First-principles data

gas-phase reaction [InH2(OH)]2 → 2 InH2(OH) by PBE0-D3(BJ) (remark: not checked against measurements) => dissociation enthalpy at 298 K 193.6 kJ/mol, reaction entropy at 298 K and 1 bar 180 J/(mol K)
gas-phase reaction Ti2Br8 → 2 TiBr4 by ωB97M(2)//PBE0-D3(BJ) (remark: not checked against measurements) => dissociation enthalpy at 298 K 13.2 kJ/mol
the gas-phase reaction [AlF3]2 → 2 AlF3 by ωB97M(2)//PBE0-D3(BJ) => dissociation enthalpy at 298 K 199.1 kJ/mol
gas-phase reaction [ScEt3]2 → 2 ScEt3 by r2SCAN-D4//PBE0-D3(BJ) (remark: not checked against measurements) => dissociation enthalpy at 298 K 181.5 kJ/mol
gas-phase reaction [InH2(SH)]2 → 2 InH2(SH) by PBE0-D3(BJ) (remark: not checked against measurements) => dissociation enthalpy at 298 K 140.9 kJ/mol, reaction entropy at 298 K and 1 bar 180 J/(mol K)
the gas-phase reaction [In(iPr)3]2 → 2 In(iPr)3 by ωB97M(2)//PBE0-D3(BJ) (remark: the dimer is a loose pair) => dissociation enthalpy at 298 K 47.5 kJ/mol
gas-phase reaction [ScMe3]2 → 2 ScMe3 by ωB97M-V//PBE0-D3(BJ) (remark: not checked against measurements; unsure, as CCSD(T) disagrees) => dissociation enthalpy at 298 K 209.3 kJ/mol, Gibbs energy of reaction at 298 K and 1 bar 145 kJ/mol, Gibbs energy of reaction at 500 K and 1 bar 101 kJ/mol, Gibbs energy of reaction at 700 K and 1 bar 59 kJ/mol
the gas-phase reaction [W(OH)5]2 → 2 W(OH)5 by r2SCAN-D4//PBE0-D3(BJ) (remark: not checked against measurements; a ground state's spin is unsure) => dissociation enthalpy at 298 K 102.6 kJ/mol
gas-phase reaction [Be(OiPr)2]2 → 2 Be(OiPr)2 by CCSD(T)//PBE0-D3(BJ) (remark: not checked against measurements) => dissociation enthalpy at 298 K 250.0 kJ/mol
gas-phase reaction [Ga(OtBu)]2 → 2 Ga(OtBu) by ωB97M-V//PBE0-D3(BJ) (remark: not checked against measurements) => dissociation enthalpy at 298 K 116.3 kJ/mol, Gibbs energy of reaction at 298 K and 1 bar 55 kJ/mol, Gibbs energy of reaction at 500 K and 1 bar 13 kJ/mol, Gibbs energy of reaction at 700 K and 1 bar -28 kJ/mol
the gas-phase reaction Ru3F15 → 3 RuF5 by RPBE//PBE0-D3(BJ) (remark: not checked against measurements; a ground state's spin is unsure) => dissociation enthalpy at 298 K 174.9 kJ/mol
the gas-phase reaction [GaF]2 → 2 GaF by PBE0-D3(BJ) => dissociation enthalpy at 298 K 86.4 kJ/mol, reaction entropy at 298 K and 1 bar 134 J/(mol K)
gas-phase reaction [GaCl2(OiPr)]2 → 2 GaCl2(OiPr) by PBE0-D3(BJ) (remark: not checked against measurements) => dissociation enthalpy at 298 K 232.2 kJ/mol, reaction entropy at 298 K and 1 bar 228 J/(mol K)
gas-phase reaction [Zn(NiPr2)2]2 → 2 Zn(NiPr2)2 by ωB97M-V//PBE0-D3(BJ) (remark: not checked against measurements) => dissociation enthalpy at 298 K 91.7 kJ/mol, Gibbs energy of reaction at 298 K and 1 bar 17 kJ/mol, Gibbs energy of reaction at 500 K and 1 bar -31 kJ/mol, Gibbs energy of reaction at 700 K and 1 bar -76 kJ/mol
the gas-phase reaction Zr2Cl8 → 2 ZrCl4 by optB88-vdW//PBE0-D3(BJ) (remark: not checked against measurements) => dissociation enthalpy at 298 K 33.1 kJ/mol
gas-phase reaction [BH2(OEt)]2 → 2 BH2(OEt) by r2SCAN-D4//PBE0-D3(BJ) (remark: not checked against measurements) => dissociation enthalpy at 298 K 50.6 kJ/mol
gas-phase reaction [Mg(NEtMe)2]2 → 2 Mg(NEtMe)2 by ωB97M(2)//PBE0-D3(BJ) (remark: not checked against measurements) => dissociation enthalpy at 298 K 253.2 kJ/mol
the gas-phase reaction [Pb(NEt2)2]2 → 2 Pb(NEt2)2 by ωB97M-V//PBE0-D3(BJ) (remark: not checked against measurements) => dissociation enthalpy at 298 K 151.2 kJ/mol, Gibbs energy of reaction at 298 K and 1 bar 83 kJ/mol, Gibbs energy of reaction at 500 K and 1 bar 36 kJ/mol, Gibbs energy of reaction at 700 K and 1 bar -10 kJ/mol
gas-phase reaction [Sn(OMe)4]2 → 2 Sn(OMe)4 by PBE0-D3(BJ) (remark: not checked against measurements) => dissociation enthalpy at 298 K 137.6 kJ/mol, reaction entropy at 298 K and 1 bar 220 J/(mol K)
gas-phase reaction [MnI2]2 → 2 MnI2 by r2SCAN-D4//PBE0-D3(BJ) (remark: not checked against measurements; a ground state's spin is unsure) => dissociation enthalpy at 298 K 143.1 kJ/mol
gas-phase reaction [GaBr]2 → 2 GaBr by PBE0-D3(BJ) => dissociation enthalpy at 298 K 67.6 kJ/mol, reaction entropy at 298 K and 1 bar 127 J/(mol K)
gas-phase reaction Hf2I8 → 2 HfI4 by RPBE//PBE0-D3(BJ) (remark: not checked against measurements) => dissociation enthalpy at 298 K -44.9 kJ/mol
gas-phase reaction [InCl3]2 → 2 InCl3 by CCSD(T)//PBE0-D3(BJ) => dissociation enthalpy at 298 K 124.8 kJ/mol
gas-phase reaction [ZnEt2]2 → 2 ZnEt2 by r2SCAN-D4//PBE0-D3(BJ) (remark: not checked against measurements; the dimer is a loose pair) => dissociation enthalpy at 298 K 29.1 kJ/mol
gas-phase reaction [GaCl2(NEt2)]2 → 2 GaCl2(NEt2) by ωB97M-V//PBE0-D3(BJ) (remark: not checked against measurements) => dissociation enthalpy at 298 K 245.8 kJ/mol, Gibbs energy of reaction at 298 K and 1 bar 173 kJ/mol, Gibbs energy of reaction at 500 K and 1 bar 127 kJ/mol, Gibbs energy of reaction at 700 K and 1 bar 83 kJ/mol
gas-phase reaction [TiF4]2 → 2 TiF4 by r2SCAN-D4//PBE0-D3(BJ) (remark: not checked against measurements) => dissociation enthalpy at 298 K 37.1 kJ/mol
gas-phase reaction [Cu(iPr-fmd)]2 → 2 Cu(iPr-fmd), iPr-fmd: N,N'-diisopropylformamidinato by ωB97M-V//PBE0-D3(BJ) (remark: not checked against measurements; the functionals disagree widely) => dissociation enthalpy at 298 K 440.9 kJ/mol, Gibbs energy of reaction at 298 K and 1 bar 374 kJ/mol, Gibbs energy of reaction at 500 K and 1 bar 328 kJ/mol, Gibbs energy of reaction at 700 K and 1 bar 284 kJ/mol
gas-phase reaction [Mg(NEt2)2]2 → 2 Mg(NEt2)2 by ωB97M-V//PBE0-D3(BJ) (remark: not checked against measurements) => dissociation enthalpy at 298 K 232.1 kJ/mol, Gibbs energy of reaction at 298 K and 1 bar 162 kJ/mol, Gibbs energy of reaction at 500 K and 1 bar 116 kJ/mol, Gibbs energy of reaction at 700 K and 1 bar 71 kJ/mol
gas-phase reaction [Mo(NMe2)5]2 → 2 Mo(NMe2)5 by r2SCAN-D4//PBE0-D3(BJ) (remark: not checked against measurements; a ground state's spin is unsure; the dimer is a loose pair) => dissociation enthalpy at 298 K 24.9 kJ/mol
gas-phase reaction [B(NEtMe)3]2 → 2 B(NEtMe)3 by ωB97M-V//PBE0-D3(BJ) (remark: not checked against measurements; a species has a lower, rearranged form; the dimer is a loose pair) => dissociation enthalpy at 298 K 31.1 kJ/mol, Gibbs energy of reaction at 298 K and 1 bar -21 kJ/mol, Gibbs energy of reaction at 500 K and 1 bar -61 kJ/mol, Gibbs energy of reaction at 700 K and 1 bar -101 kJ/mol
gas-phase reaction [FeI2]2 → 2 FeI2 by ωB97M(2)//PBE0-D3(BJ) (remark: a ground state's spin is unsure) => dissociation enthalpy at 298 K 169.5 kJ/mol
the gas-phase reaction [InI3]2 → 2 InI3 by r2SCAN-D4//PBE0-D3(BJ) => dissociation enthalpy at 298 K 92.8 kJ/mol